First-principles data

hexagonal Ba2AuCuAs2 [P-6m2], Cd_Cu, 1 out of 4
functional: rev-vdW-DF2
density of electronic states g(E) within roughly 0.4 eV on either side of the Fermi level: 0.322 states/eV per atom

cubic Hf3VC4 [Pm-3m], Va_V×, cell size N_atoms = 32
functional: r2SCAN+SOC
density of electronic states g(E) within roughly 0.4 eV on either side of the Fermi level: 0.247 states/eV per atom